First-principles data

When Ba1 Ca2 Cu1 O8 Si1 Sn1 (space group No. 143) is calculated with DFT (r2SCAN), the total magnetic moment per atom is 0.07 μB per atom.
In the lab, unstrained Ti2AlC (MAX phase, P63/mmc) shows a band gap of 0 eV (a metal, no gap). We ran DFT (PBEsol) on H-phase Ti2AlC (+2% uniaxial strain along [0001], other dimensions held) and found that its theoretical energy gap is 0.00 eV.
When Al2 Ga3 N4 P1 (space group No. 160) (at 3 GPa) is calculated with vdW-DF2, the electronic density of states near the Fermi level (within about 0.2 eV) is 0.065 states/eV per atom.
When Ga1 O4 V1 (space group No. 13) is calculated with DFT (PBEsol), the me* is 1.50 m_e.
When Ni6 Se1 (space group No. 166) is calculated with SevenNet-0 (machine-learned potential), the elastic modulus C11 is 273.8 GPa, the elastic modulus C12 is 177.6 GPa, the elastic modulus C13 is 136.7 GPa, the elastic modulus C33 is 240.6 GPa and the elastic modulus C44 is 22.26 GPa.
When Mo1 Ru3 (space group No. 25) is calculated with BLYP, the electronic density of states near the Fermi level (within about 0.2 eV) is 0.932 states/eV per atom and the average Fermi velocity is 4.567 10⁵ m/s.
When Co1 Fe2 Ni1 (space group No. 123) (-4.5% biaxial strain in the (110) plane) is calculated with EAM (force field) (remark: doubtful: it relaxed to a cell whose proportions differ from the given one's by over 8%), the E_strained − E_unstrained is 53.53 meV/atom and the mean biaxial stress (tension positive) is -18.60 GPa.
We ran MN15-L on L12 TiAl3 (space group No. 221) (+1.5% biaxial strain in the (001) plane, other dimensions held) and found that its electronic density of states near the Fermi level (within about 0.2 eV) is 0.556 states/eV per atom and its average Fermi velocity is 5.389 10⁵ m/s.
We ran TM on ordered Mg1.5Zn0.5Cu (space group No. 65) (remark: doubtful: it includes the strain energy of another functional's geometry) and found that its enthalpy of formation is -0.02 eV/atom.
When VRe2 (space group Fd-3m) (on the lattice of VMn2) is calculated with DFT (PBEsol) (remark: doubtful), the Voigt–Reuss–Hill shear modulus is 177.7 GPa, the modulus of elasticity (Hill average) is 498.1 GPa, the elastic modulus C44 is 263.1 GPa, the isotropic Poisson ratio (VRH) is 0.402, the longitudinal acoustic velocity (polycrystalline average) is 7.262 km s⁻¹ and the vt (polycrystal) is 2.941 km s⁻¹.
We ran hybrid DFT (HSE06) on CdMg7S6Se2 (space group P3m1) and found that its mean atomic volume is 23.9 Å³/atom.
When Al1 In4 N3 Sb2 (space group No. 44) is calculated with hybrid DFT (HSE06), the electronic density of states near the Fermi level (within about 0.2 eV) is 0.143 states/eV per atom.
We ran DFT (PBEsol) on TaFePd4 (space group Cmmm) and found that its mean atomic volume is 14.4 Å³/atom.
We ran r2SCAN+D3(BJ) on WTi2S4Se2 (space group P-6m2) and found that its density is 5.208 g/cm³, its mean nearest-neighbor separation is 2.464 Å, its unit-cell parameter a is 3.319 Å, its length of lattice vector c is 18.91 Å and its average Ti-site bond length (6 nearest neighbors) is 2.432 Å.
When C5 Ge1 Si4 Sn2 (space group No. 25) is calculated with PET-OMat-S (machine-learned potential), the Voigt–Reuss–Hill shear modulus is 79.64 GPa, the modulus of elasticity (Hill average) is 200.3 GPa, the isotropic Poisson ratio (VRH) is 0.257, the Vickers hardness (empirical model) is 12.03 GPa, the longitudinal acoustic velocity (polycrystalline average) is 7.067 km s⁻¹ and the vt (polycrystal) is 4.040 km s⁻¹.
When Cd1 Pb2 Sn1 Te4 (space group No. 160) (R3m order with 30% unlike pairs) is calculated with MS-B86bl (remark: doubtful: it includes the strain energy of another functional's geometry), the total-energy difference E − E(ordered R-3m) is 2.140 meV/atom.
When Be4 Cd1 S1 Se4 (space group No. 160) is calculated with TPSS, the theoretical direct band gap is 1.415 eV.
We ran SCAN on Ag2 Cl6 Re1 (space group No. 225) and found that its theoretical energy gap is 0.81 eV.
We ran PBEsol+D3(BJ) on C8H5ClN4 (space group No. 2) and found that its theoretical direct band gap is 2.501 eV.
We ran hybrid DFT (HSE06) on As2 In4 N1 Sb1 (space group No. 160) (-1% uniaxial strain along [0001]) and found that its theoretical energy gap is 0.00 eV.
We ran DFT (PBEsol) on Mn1 Ni3 S2 Se2 (space group No. 35) (on the lattice of CoNi3Se2S2) and found that its electronic density of states near the Fermi level (within about 0.2 eV) is 0.579 states/eV per atom.
When Cd2 Hg5 S4 Se3 (space group No. 160) is calculated with Stillinger-Weber (force field), the mean atomic volume is 26.3 Å³/atom.
We ran DFT (PBEsol) on Fe4 Ga1 Ir2 Si1 (space group No. 115) and found that its vt (polycrystal) is 2.633 km s⁻¹ and its elastic-constant Debye temperature TD is 382.7 K.
When Ni2CoGe (space group F-43m) is calculated with SevenNet-0 (machine-learned potential), the enthalpy of formation is -0.20 eV/atom.